When Mn2Fe2HfZrSi4 [C222] (+3.6% shear strain between [010] and [001]) is calculated with SOGGA, the magnetic moment is 0.77 μB/atom.
We ran AM05 on Ca4TeSe3 [R-3m] (remark: doubtful: it includes the strain energy of another functional's geometry) and found that its formation energy per atom is -1.89 eV atom⁻¹.
When hexagonal CaYB4 [#191] is calculated with rev-vdW-DF2, the formation energy per atom is -0.41 eV atom⁻¹.
When Fr2YInI6 [Fm-3m] is calculated with DFT (PBEsol), the calculated direct gap Eg,dir is 2.177 eV.